Calculated properties

Formula & Space group & Method & Remark & ΔE$_{f}$ [eV/atom] \\
\hline
tetragonal SrBaZr$_{2}$O$_{6}$ & P4/mmm, no. 123 & MACE-MPA-0+D3(BJ) (machine-learned potential) & - & -3.5 \\
ZrVTi2Si4 & Cmmm & optB88-vdW & - & -0.4 \\
trigonal PbSiCl$_{6}$ & P312, no. 149 & r2SCAN & doubtful: it includes the strain energy of another functional's geometry & -1.2 \\
tetragonal TlAl$_{2}$CP & P4mm, no. 99 & rev-vdW-DF2 & - & 0.0 \\
Mg6SeSTe4 & C222, orthorhombic & PBE+D3(BJ) & - & -1.0 \\
Eu4SrO5 & I4/m & PBE+U & - & -3.1 \\
trigonal HfV$_{2}$Si$_{3}$C$_{6}$ & P31m, no. 157 & SCAN & doubtful: it includes the strain energy of another functional's geometry & -0.1 \\
WRu2 & Fd-3m & RPBE & doubtful: it includes the strain energy of another functional's geometry & 0.3 \\
tetragonal CdSn$_{2}$ZnO$_{4}$ & P4/nmm, no. 129 & PBE+D3(BJ) & - & -1.1 \\
Mn2HgSi & P4/mmm & PBEsol & doubtful: it includes the strain energy of another functional's geometry & 0.0 \\
cubic LuVO$_{3}$ & Pm$\bar{3}$m, no. 221 & PBEsol & - & -2.6 \\
rhombohedral Ge$_{2}$Si$_{3}$C$_{5}$ & R3m, no. 160 & LDA & doubtful: it includes the strain energy of another functional's geometry & 0.5 \\
CoPd & Pm-3m & r2SCAN & doubtful: it includes the strain energy of another functional's geometry & 0.0 \\
monoclinic Sc$_{4}$In$_{3}$GaN$_{8}$ & Pm, no. 6 & LDA & doubtful: it includes the strain energy of another functional's geometry & -1.2 \\
trigonal Al$_{4}$Se$_{3}$S & P3m1, no. 156 & rev-vdW-DF2 & - & -0.8 \\
ScTaP2Cl2 & P-6m2 & r2SCAN+D3(BJ) & - & -0.5 \\